DFT results

r²SCAN gives the (110) surface of Sc4FeGa3 (P4/mmm) (9.1 Å film) a mean distance to the nearest neighbour of 2.780 Å, a distance between the film's outermost nuclei of 7.179 Å and a shortest distance between two atoms of 2.635 Å.

r²SCAN predicts that the (11-20) surface of Co2PdNi (P-6m2) (3.8 Å film) has a mean distance to the nearest neighbour of 2.375 Å, a distance between the film's outermost nuclei of 2.831 Å and a shortest distance between two atoms of 2.209 Å.

r²SCAN gives a Nb4SnC2S(11-20) slab (P-6m2) (thickness t = 4.9 Å) a mean distance to the nearest neighbour of 2.259 Å, a distance between the film's outermost nuclei of 3.960 Å and a shortest distance between two atoms of 2.078 Å.

GGA-PBEsol predicts that a (100) slab of strontium trisulfide (around 13 angstroms thick, outermost sulfur swapped out for tellurium) has a mean distance to the nearest neighbour of 2.378 Å, a height between the outermost atoms of 13.32 Å and a distance from a replaced site to the nearest atom of the rest of the film of 2.478 Å.

GGA-PBEsol predicts that a ScAgSnS3(010) slab (Cmcm) (thickness t = 20.5 Å) has a mean distance to the nearest neighbour of 2.483 Å, a distance between the film's outermost nuclei of 18.36 Å and a shortest distance between two atoms of 2.358 Å.

r²SCAN predicts that a BaSr2Zn(110) slab (P4/mmm) (thickness t = 8.4 Å) has a mean distance to the nearest neighbour of 3.551 Å, a distance between the film's outermost nuclei of 6.432 Å and a shortest distance between two atoms of 3.237 Å.

r²SCAN predicts that the (110) surface of Pt2PdB (Cmcm) (9.7 Å film) has a mean distance to the nearest neighbour of 2.171 Å, a distance between the film's outermost nuclei of 8.445 Å and a shortest distance between two atoms of 2.103 Å.

r²SCAN predicts that an ordered W0.5Mo0.5Ge0.5Si1.5(010) slab (Cmcm) (thickness t = 4.0 Å) has a mean distance to the nearest neighbour of 2.484 Å, a distance between the film's outermost nuclei of 2.801 Å and a shortest distance between two atoms of 2.395 Å.

GGA-PBEsol predicts that a (110) slab of HfIrSn (around 9 angstroms thick, outermost iridium swapped out for cobalt) has a mean distance to the nearest neighbour of 2.540 Å, a height between the outermost atoms of 6.520 Å and a distance from a replaced site to the nearest atom of the rest of the film of 2.442 Å.

GGA-PBEsol gives a cobalt titanium trioxide(0001) slab (R-3) (thickness t = 13.8 Å) a mean distance to the nearest neighbour of 1.887 Å, a distance between the film's outermost nuclei of 12.12 Å and a shortest distance between two atoms of 1.824 Å.

r²SCAN gives a Ni2AuSn2Sb2(10-11) slab (R-3m) (thickness t = 7.3 Å) a mean distance to the nearest neighbour of 2.602 Å, a distance between the film's outermost nuclei of 5.971 Å and a shortest distance between two atoms of 2.501 Å.

r²SCAN predicts that a TaNi3(10-10) slab (P6_3/mmc) (thickness t = 8.8 Å) has a mean distance to the nearest neighbour of 2.440 Å, a distance between the film's outermost nuclei of 6.994 Å and a shortest distance between two atoms of 2.404 Å.

HSE gives the (100) surface of ZnSeF (C2) (10.2 Å film) a mean distance to the nearest neighbour of 2.057 Å, a distance between the film's outermost nuclei of 7.713 Å and a shortest distance between two atoms of 1.868 Å.

HSE gives a SrMg2O3(010) slab (Immm) (thickness t = 6.2 Å) a mean distance to the nearest neighbour of 2.094 Å, a distance between the film's outermost nuclei of 4.288 Å and a shortest distance between two atoms of 1.959 Å.

HSE gives an Ag2ZrCl6(0001) slab (R-3) (thickness t = 17.5 Å) a mean distance to the nearest neighbour of 2.513 Å, a distance between the film's outermost nuclei of 14.80 Å and a shortest distance between two atoms of 2.402 Å.

r²SCAN predicts that the (100) surface of Ca2Pd3 (P4/mbm) (10.5 Å film) has a mean distance to the nearest neighbour of 2.759 Å, a distance between the film's outermost nuclei of 9.279 Å and a shortest distance between two atoms of 2.636 Å.

r²SCAN predicts that an AlSiP3(001) slab (Pnma) (thickness t = 9.1 Å) has a mean distance to the nearest neighbour of 2.237 Å, a distance between the film's outermost nuclei of 7.664 Å and a shortest distance between two atoms of 2.113 Å.

r²SCAN predicts that a La4AgIn(110) slab (P4/mmm) (thickness t = 11.1 Å) has a mean distance to the nearest neighbour of 3.271 Å, a distance between the film's outermost nuclei of 8.824 Å and a shortest distance between two atoms of 3.185 Å.

GGA-PBEsol gives a (001) slab of TiZnBi (~14 Å thick ({001} of the parent tetragonal lattice), outermost Bi replaced by Sn) a mean distance to the nearest neighbour of 2.771 Å, a height between the outermost atoms of 10.86 Å and a distance from a replaced site to the nearest atom of the rest of the film of 2.876 Å.

r²SCAN predicts that a WC-type ruthenium monoboride(11-20) slab (thickness t = 5.7 Å) has a mean distance to the nearest neighbour of 2.071 Å, a distance between the film's outermost nuclei of 4.252 Å and a shortest distance between two atoms of 2.028 Å.

r²SCAN gives a NbSn(001) slab (Cmcm) (thickness t = 4.4 Å) a mean distance to the nearest neighbour of 2.607 Å, a distance between the film's outermost nuclei of 2.138 Å and a shortest distance between two atoms of 2.340 Å.

r²SCAN predicts that the (110) surface of Sc2Ag3 (I4/mmm) (7.4 Å film) has a mean distance to the nearest neighbour of 2.853 Å, a distance between the film's outermost nuclei of 4.922 Å and a shortest distance between two atoms of 2.823 Å.

GGA-PBEsol predicts that the (100) surface of Mn2FeNi (I-4m2) (5.2 Å film) (remark: doubtful) has a mean distance to the nearest neighbour of 2.396 Å, a distance between the film's outermost nuclei of 3.555 Å and a shortest distance between two atoms of 2.367 Å.

GGA-PBEsol gives a Fe3B4(010) slab (Immm) (thickness t = 4.4 Å) a mean distance to the nearest neighbour of 1.877 Å, a distance between the film's outermost nuclei of 3.039 Å and a shortest distance between two atoms of 1.679 Å.